r2SCAN gives ScZrPt2 [#225] a formation energy per atom of -1.14 eV per atom. r2SCAN predicts that ZrOs [#221] has a formation energy per atom of -0.62 eV per atom. Experiment gives CuAl2 (I4/mcm) a formation enthalpy of -9.75 kcal/mol (298 K). r2SCAN predicts that θ-CuAl2 [I4/mcm] has a formation energy per atom of -0.16 eV per atom. HSE06+D3 gives RbMg2InCl6 [P21/m] a formation energy per atom of -1.92 eV per atom.